LiMgO2Rb (C2/m) by r2SCAN → mean Bader basin volume (Rb) 23.5 Å³, mean Bader basin volume (Li) 2.9 Å³, mean Bader basin volume (Mg) 5.2 Å³, mean Bader basin volume (O) 18.9 Å³
Ca7Ge13Ni4 (P4/m) by r2SCAN → mean Bader basin volume (Ca) 13.3 Å³, mean Bader basin volume (Ni) 15.2 Å³, mean Bader basin volume (Ge) 23.3 Å³
Pd4PtZn3 (Pmmm) by r2SCAN → mean Bader basin volume (Pd) 16.0 Å³, mean Bader basin volume (Pt) 17.4 Å³, mean Bader basin volume (Zn) 11.2 Å³
Gd2SiBr2 (P-3m1) by r2SCAN+rVV10 → mean Bader basin volume (Gd) 18.5 Å³, mean Bader basin volume (Si) 33.2 Å³, mean Bader basin volume (Br) 37.9 Å³
B4MgOs3 (Cmcm) by r2SCAN → mean Bader basin volume (Mg) 5.1 Å³, mean Bader basin volume (Os) 16.3 Å³, mean Bader basin volume (B) 7.5 Å³
AlSr (Cmcm) by r2SCAN → mean Bader basin volume (Sr) 24.4 Å³, mean Bader basin volume (Al) 43.4 Å³
Ba2LiO6Pu (Fm-3m) by r2SCAN+U → mean Bader basin volume (Li) 3.2 Å³, mean Bader basin volume (Ba) 22.7 Å³, mean Bader basin volume (Pu) 12.4 Å³, mean Bader basin volume (O) 14.0 Å³
In3Se6Sn (P2_1/m) by r2SCAN+rVV10 → mean Bader basin volume (In) 17.7 Å³, mean Bader basin volume (Sn) 21.0 Å³, mean Bader basin volume (Se) 30.3 Å³
AuScSi (P2_1/m) by r2SCAN → mean Bader basin volume (Sc) 11.1 Å³, mean Bader basin volume (Au) 22.7 Å³, mean Bader basin volume (Si) 18.1 Å³
Li4PdHfO6 (C2) by r2SCAN → mean Bader basin volume (Li) 3.0 Å³, mean Bader basin volume (Pd) 10.8 Å³, mean Bader basin volume (Hf) 9.7 Å³, mean Bader basin volume (O) 13.6 Å³
Cs4NaO12Pu3 (I4/m) by r2SCAN+U → mean Bader basin volume (Cs) 29.5 Å³, mean Bader basin volume (Na) 9.7 Å³, mean Bader basin volume (Pu) 13.8 Å³, mean Bader basin volume (O) 14.7 Å³
Ca4NiO6 (R-3c) by r2SCAN+U → mean Bader basin volume (Ca) 11.5 Å³, mean Bader basin volume (Ni) 6.8 Å³, mean Bader basin volume (O) 13.3 Å³
TaPt2 (Cmcm) by r2SCAN → mean Bader basin volume (Ta) 12.0 Å³, mean Bader basin volume (Pt) 18.2 Å³
NbV5(PO4)6 (P1) by r2SCAN+U → mean Bader basin volume (Nb) 9.0 Å³, mean Bader basin volume (V) 9.5 Å³, mean Bader basin volume (P) 2.8 Å³, mean Bader basin volume (O) 15.2 Å³
EuSnF7 (P21) by r2SCAN → mean Bader basin volume (Eu) 14.3 Å³, mean Bader basin volume (Sn) 9.2 Å³, mean Bader basin volume (F) 15.6 Å³
Ho2Si4Ti3 (P4_12_12) by r2SCAN → mean Bader basin volume (Ho) 15.9 Å³, mean Bader basin volume (Ti) 11.5 Å³, mean Bader basin volume (Si) 23.2 Å³
defect chalcopyrite CdAl2S4 (I-4) by r2SCAN → mean Bader basin volume (Cd) 19.9 Å³, mean Bader basin volume (Al) 5.2 Å³, mean Bader basin volume (S) 32.2 Å³
ErLaS3 (P2_1/m) by r2SCAN → mean Bader basin volume (La) 20.5 Å³, mean Bader basin volume (Er) 14.9 Å³, mean Bader basin volume (S) 27.4 Å³
WMoNi2 (Pm) by r2SCAN → mean Bader basin volume (W) 14.8 Å³, mean Bader basin volume (Mo) 13.8 Å³, mean Bader basin volume (Ni) 11.6 Å³
Ir6NbW (P-6m2) by r2SCAN → mean Bader basin volume (Nb) 10.9 Å³, mean Bader basin volume (W) 12.1 Å³, mean Bader basin volume (Ir) 15.7 Å³
Mn6AlGe (P4/mmm) by r2SCAN → mean Bader basin volume (Mn) 13.4 Å³, mean Bader basin volume (Al) 11.0 Å³, mean Bader basin volume (Ge) 17.2 Å³
AuPd2Ti (P4/mmm) by r2SCAN → mean Bader basin volume (Ti) 9.7 Å³, mean Bader basin volume (Pd) 17.5 Å³, mean Bader basin volume (Au) 18.5 Å³
AlGeMo (P3_212) by r2SCAN → mean Bader basin volume (Mo) 19.2 Å³, mean Bader basin volume (Al) 7.6 Å³, mean Bader basin volume (Ge) 18.0 Å³
AgI4MgNa (Imma) by r2SCAN+rVV10 → mean Bader basin volume (Na) 9.5 Å³, mean Bader basin volume (Ag) 25.6 Å³, mean Bader basin volume (Mg) 6.8 Å³, mean Bader basin volume (I) 49.1 Å³
BaLa2Te3 (P-3m1) by r2SCAN+rVV10 → mean Bader basin volume (Ba) 29.0 Å³, mean Bader basin volume (La) 25.1 Å³, mean Bader basin volume (Te) 46.3 Å³
HgLaTe3Tl (Cmcm) by r2SCAN+rVV10 → mean Bader basin volume (Tl) 31.6 Å³, mean Bader basin volume (La) 23.2 Å³, mean Bader basin volume (Hg) 26.4 Å³, mean Bader basin volume (Te) 41.6 Å³
B4Fe2V (Immm) by r2SCAN → mean Bader basin volume (V) 7.8 Å³, mean Bader basin volume (Fe) 9.1 Å³, mean Bader basin volume (B) 7.5 Å³
AuLa4Ni2 (Cc) by r2SCAN → mean Bader basin volume (La) 25.4 Å³, mean Bader basin volume (Ni) 24.9 Å³, mean Bader basin volume (Au) 32.3 Å³
Co2Fe3Nb(PO4)6 (R3) by r2SCAN+U → mean Bader basin volume (Co) 10.9 Å³, mean Bader basin volume (Fe) 7.5 Å³, mean Bader basin volume (Nb) 8.9 Å³, mean Bader basin volume (P) 2.8 Å³, mean Bader basin volume (O) 15.2 Å³
F6K2Rb3Tl (C2/m) by r2SCAN → mean Bader basin volume (Rb) 25.6 Å³, mean Bader basin volume (K) 20.1 Å³, mean Bader basin volume (Tl) 29.3 Å³, mean Bader basin volume (F) 17.7 Å³
Ti3Nb (P63/mmc) by r2SCAN → mean Bader basin volume (Ti) 14.3 Å³, mean Bader basin volume (Nb) 27.2 Å³
HfLa2Pd9 (P4/mmm) by r2SCAN → mean Bader basin volume (La) 18.0 Å³, mean Bader basin volume (Hf) 12.7 Å³, mean Bader basin volume (Pd) 18.0 Å³